Calculated properties

A neutral Ta vacancy in Na2ZnTaO4 (P-6m2, #187) (32-atom simulation cell) was studied in PBEsol, where its average DOS within approximately ±0.4 eV of the Fermi level equals 0.176 states/eV per atom.
A neutral Al vacancy in Zr5Al2C3 (C2/m, #12) (30-atom simulation cell) was studied in PBE, where its average DOS within approximately ±0.4 eV of the Fermi level equals 0.415 states/eV per atom.
Within PBE, a Ga-on-Nb substitution in ordered Ta0.5Nb0.5SeTe (P-6m2, #187) (substituted fraction x = 1/4) is found to have an average DOS within approximately ±0.4 eV of the Fermi level of 0.713 states/eV per atom.
Within LDA, IrPtRh2Ni2Al6 (I4mm, #107) (remark: doubtful: the average over energy may be far from the value at the Fermi level itself, and can even change the other way) is found to have an average DOS within approximately ±0.4 eV of the Fermi level of 0.382 states/eV per atom.